Simulation summary

[DD-r2SCAN] gallium mononitride, defect pair of a nitrogen vacancy defect and a gallium vacancy defect, lowest-energy configuration for each charge state (remark: not checked against measurements): lowest principal value of the elastic dipole (positive if it expands the crystal) (charge -1, Fermi level at the valence band top) = -6.6 eV, middle principal value of the elastic dipole (positive if it expands the crystal) (charge -1, Fermi level at the valence band top) = -2.4 eV, highest principal value of the elastic dipole (positive if it expands the crystal) (charge -1, Fermi level at the valence band top) = 1.4 eV
[rev-vdW-DF2] Al(CH3)2I* dissociation into Al(CH3)I* and CH3* on Mo(111): Al-C distance in the transition state (breaking bond) = 2.63 Å, magnitude of the transition state's imaginary frequency (rigid slab) = 52 cm-1, net Bader charge on the adsorbate in the transition state = -0.45 e, zero-point correction to the forward barrier = -0.03 eV
[LAK on r2SCAN geometries] a-InGaZnO (In:Ga:Zn = 3:1:2), In atom (bonded to 5 O; 3.17 Å from the defect) at an O vacancy (charge +2; the missing O was bonded to 2 In and 2 Zn; nearest metals Zn at 2.1 Å, In at 2.4 Å, In at 2.5 Å, Zn at 2.5 Å and In at 3.2 Å) (remark: such values missed their lab check, which had only other elements; a learned potential made the glass): quadrupole coupling C_Q of ¹¹⁵In = -320 MHz
[rev-vdW-DF2] I adatom layer on Ti5Si3(0001) terminated by both Si and Ti atoms, 1.44 nm² of surface per periodic cell: work function (2.1 per nm²) = 4.44 eV, mean Bader charge per adsorbate (2.1 per nm²) = -0.58 e, work function (4.2 per nm²) = 5.11 eV, mean Bader charge per adsorbate (4.2 per nm²) = -0.47 e, work function (6.3 per nm²) = 5.58 eV, mean Bader charge per adsorbate (6.3 per nm²) = -0.38 e
[HSE06-D3//r2SCAN+rVV10] HCl on m-ZrO2(-111) bearing 2.3 singly coordinated OH, 2.3 bridging OH and 2.3 molecular H2O per nm², molecular adsorbate, areal density 0.75 nm⁻² (remark: not checked against measurements; at best metastable, as a reacted form is lower in r2SCAN+rVV10): adsorption energy (negative if bound) = -0.46 eV
[LAK on r2SCAN geometries] heavily hafnium-doped β-Ga2O3 (C2/m) with dopants occupying 8.33% of the gallium sites (3.2×10²¹ atoms/cm³), charge-neutral periodic doping, site bonded to 6 oxygen atoms, cell fixed to the undoped r2SCAN lattice, no spin-orbit interaction (remark: not checked against measurements): Fermi level above the conduction band edge = 1.743 eV
[DFT (r2SCAN)] wurtzite AlN alloyed with Ca and Hf at 4.17% and 4.17% of the cation sites, respectively, stress-free, Al44Ca2Hf2N48 SQS supercell, one configuration (remark: not checked against measurements): lattice constant a = 3.157 Å, lattice constant c = 5.014 Å
[LC-ωPBE-D3(BJ)/SMD//B3LYP-D4] aqueous reaction of HF with Si(NH2)2F–NHSiH3 (a molecular model of silicon nitride) to cleave the Si–N linkage, 6 extra explicit H2O, [etchant] = 1 M, associative pathway (remark: this method missed its lab check): Gibbs energy of the reactant complex relative to the separated reactants (25 °C) = 13.9 kJ/mol, Gibbs energy of the first transition state relative to the separated reactants (Si-F forms, 25 °C) = 24.3 kJ/mol, Gibbs energy of the first intermediate relative to the separated reactants (adduct, 25 °C) = -36.5 kJ/mol, Gibbs energy of the second transition state relative to the separated reactants (Si-O forms, 25 °C) = 16.1 kJ/mol, Gibbs energy of the second intermediate relative to the separated reactants (adduct, 25 °C) = 0.2 kJ/mol, Gibbs energy of the third intermediate relative to the separated reactants (adduct, 25 °C) = -19.2 kJ/mol
[LAK on r2SCAN geometries] 4H-SiC:Ga (P63mc, 1.56% of Si sites, [Ga] = 7.6×10²⁰ cm⁻³), uncharged dopants in a regular array, each on a hexagonal site next to 4 carbon atoms, r2SCAN lattice as before doping, 3m symmetry at the dopant, SOC ignored (remark: not checked against measurements; another form is close in energy, and other methods may prefer it): band velocity relative to the undoped band's (corrected for the array's band folding, at the Fermi surface) = 0.92, spectral weight kept by the unfolded band (at the Fermi surface) = 71 %, share of the band on Ga (at the Fermi surface) = 5.1 %, share of the band on the replaced atom before doping (at the Fermi surface) = 0.4 %
[BEEF-vdW on rev-vdW-DF2 geometries] clean copper (111) surface, ordered monolayer of the phosphonic acid C6H2F5O3P (R-PO(OH)2 → RPO3H* + ½ H2, R = pentafluorophenyl) (remark: not checked against measurements; a small difference, which magnifies errors): reaction energy per added molecule (on going from 2.60 to 3.04 per nm², negative if favourable) = -2.5 eV, reaction energy per added molecule (on going from 3.04 to 3.64 per nm², negative if favourable) = -1.1 eV
[DFT-PBEsol] antipolar orthorhombic Hf0.5Zr0.5O2 (space group Pbca) in which aluminum and cerium substitute for 6.25% and 3.12% of the cations, respectively, and 1.56% of the oxygen sites are left empty to compensate, stress-free, Zr15Hf14Al2CeO63 SQS supercell, one configuration (remark: not checked against measurements): shortest edge of the pseudocubic cell = 5.008 Å, middle edge of the pseudocubic cell = 5.046 Å, longest edge of the pseudocubic cell = 5.211 Å
[r2SCAN+rVV10] Nb(110) + 7.3 F nm⁻² (terrace), etch step *NbF3 + *F → NbF4(g) (the Nb is an adatom, and takes F from the terrace), simulation cell with a 1.23 nm² cross-section parallel to the surface (remark: the open-shell product is less sure): zero-point correction to the reaction energy (to the separated products) = -0.02 eV
[r2SCAN with half a core hole] a-InGaZnO (In:Ga:Zn = 5:1:6), O atom (neighbours Zn at 1.96 Å (which has 4 O), Zn at 1.99 Å (5 O), Zn at 2.07 Å (4 O), In at 2.18 Å (5 O)), quenched sample no. 4, free of defects, convolved with a 1 eV broadening function, energies calibrated on the observed peak of ZnO (remark: not checked against measurements; a learned potential made the glass): peak cross-section of the O K-edge absorption (1st of 3 peaks) = 1.18 Mb, peak cross-section of the O K-edge absorption (2nd of 3 peaks) = 0.61 Mb, peak cross-section of the O K-edge absorption (3rd of 3 peaks) = 0.61 Mb
[DFT (r2SCAN)] a-Ga-Zn-O (cation ratio Ga:Zn = 1:5), O atom (bonded to 4 Zn at 1.93 to 2.02 Å) (the higher in coupling of 2 such), quenched structure 2, no defects (remark: such values missed their lab check; a learned potential made the glass): quadrupole coupling C_Q of ¹⁷O = 1.78 MHz, field-gradient asymmetry η = 0.75
[PBE0-D3(BJ)] gaseous AgCl(SMe2): dipole moment = 9.24 D, HOMO energy = -6.89 eV, calculated HOMO-LUMO gap = 6.01 eV, zero-point energy = 206.0 kJ/mol, standard entropy at 298 K = 389 J/(mol K), harmonic wavenumber of the strongest infrared band = 1465 cm-1
[r2SCAN+rVV10] Ba-doped, O-deficient tetragonal HfO2 (P42/nmc) with Ba on 6.25% of cation sites and compensating vacancies on 3.12% of O sites, stress-free, Hf30Ba2O62 SQS supercell, one configuration (remark: not checked against measurements; the tetragonal cell is distorted, and is tetragonal only on average): mean optical permittivity = 4.67
[RPBE//rev-vdW-DF2] the reaction Al(CH3CH(CH2)CH3)I2* → AlI2* + CH3CH(CH2)CH3* on Al-terminated θ-CuAl2(001) (remark: this method puts whole depositions too far uphill): reaction energy (each species adsorbed separately) = 0.08 eV
[scalar-relativistic ωB97M-V] isolated neutral Ne–Ne atom pair, lowest-energy state found, with respect to the isolated atoms (remark: the same calculation in r2SCAN missed its lab check on noble gases' repulsion below 80 eV): interaction energy (2.4 Å apart) = 0.042 eV, interaction energy (2.6 Å apart) = 0.010 eV
[HSE06 (partly with r2SCAN force constants) + T-matrix and Boltzmann transport] c-boron nitride, arsenic-on-nitrogen substitution, defects of charge +2 at 1 × 10²⁰ cm⁻³, no scattering by free electrons or holes (remark: the same calculation in r2SCAN missed its lab check on dopants that give free carriers; the defect's scattering is probably a little low; rough, as its electronic state depends on the k-points; the force constants are rough): lattice thermal conductivity at 300 K (free paths limited by boundaries to 20 nm) = 50.2 W/(m K), lattice thermal conductivity at 300 K (free paths limited by boundaries to 100 nm) = 104 W/(m K), lattice thermal conductivity at 300 K (free paths limited by boundaries to 1000 nm) = 161 W/(m K)
[r2SCAN-D4//ωB97X-D3(BJ)] gas-phase ion-pair formation e⁻ + TiF4(SMe2) → TiF4⁻ + Me2S⁺ + e⁻ (remark: not checked against measurements): thermochemical threshold energy at 0 K = 7.81 eV
[HSE06-D3//r2SCAN+rVV10] acetic acid adsorbed on amorphous Si3N4 with 4.3 NH2 and 4.3 NH per nm², molecular adsorbate, areal density 0.86 nm⁻² (remark: not checked against measurements; one small patch, and a learned potential made the glass; the surface is metastable, as it has a lower form): adsorption energy (negative if bound) = -1.05 eV
[RPBE ΔSCF on r2SCAN+rVV10 geometries] bare Ir(111), surface Ir atom (bonded to 9 Ir, and to 2 N of the adsorbate; 0.3 Å above the adsorbate-free surface's top heavy atom) beside the adsorbed product of the step N2H4 → NH2* + NH2* (N2H4 dissociates at its N-N bond), coverage 0.98 per nm² (remark: the product may have lower forms): core-level Ir 4f7/2 binding energy (from the Fermi level, calibrated to one measured line) = 60.94 eV, core-level Ir 4f7/2 binding-energy shift (relative to the substrate's own line) = 0.14 eV
[ωB97M-V/SMD//B3LYP-D4] the aqueous cleavage of the Si-Si bond of SiH3-SiH3 (a cluster model of silicon) by F⁻ with NH4⁺, 3 further explicit waters, etchant at 1 mol/L, its parts already together, associative path (remark: this method missed its lab check; rough, as its top isn't a saddle): gas-phase electronic part of the Gibbs energy barrier at 25 °C = 139.2 kJ/mol, continuum solvation part of the Gibbs energy barrier at 25 °C = -92.7 kJ/mol, zero-point part of the Gibbs energy barrier at 25 °C = 0.9 kJ/mol, thermal enthalpy part of the Gibbs energy barrier at 25 °C = 3.5 kJ/mol, entropic (-TΔS) part of the Gibbs energy barrier at 25 °C = 38.8 kJ/mol
[PBEsol ΔSCF on r2SCAN+rVV10 geometries] bare Ru(0001), C atom (in C4H10NSi; bonded to 2 H, N and C; one of 2 alike) of reacted SiH3(NEt2) (split into C4H10NSi (on Ru) and 3 × H (on Ru)), coverage 0.99 per nm² (remark: its lab check passed, but had no case like this; other products may be lower): core-level C 1s binding energy (from the Fermi level, calibrated to one measured line) = 285.32 eV